formula & symmetry & theory & remark & energy of formation [eV per atom] \\
\hline
BaSr2MgTe4 & P2/m & rSCAN & doubtful: it includes the strain energy of another functional's geometry & -1.68 \\
TaCu2Ga3 & P4/mmm & PET-OMat-S (machine-learned potential) & - & -0.03 \\
Ti8FeRuPd2 & I4/mmm & r2SCAN & - & -0.39 \\
Sn2GeSi & R3m & r2SCAN & - & 0.13 \\
In4BAs3Sb2 & R3m & HSE06 & doubtful: it includes the strain energy of another functional's geometry & 0.05 \\
Hf3S4Se2 & P3m1 & SOGGA11 & doubtful: it includes the strain energy of another functional's geometry & -1.54 \\
CaTi2Pt2 & I4/mmm & rVV10 & - & -0.80 \\
Sn2PbSi & C2 & LDA & - & 0.15 \\
GaB3Sb2As2 & Cm & PBEsol & - & 0.26 \\
Zn6Ag2B & Fm-3m & r2SCAN & - & 0.20 \\
Sr2LuWO6 & C2/m & HSE06 & - & -2.87 \\
K2SF4Cl2 & I4/m & HSE06 & - & -1.73 \\